Computed values

r²SCAN+SOC run on cubic Ir-In compound Ir3In (No. 221) finished: calculated VBM–CBM gap = 0.00 eV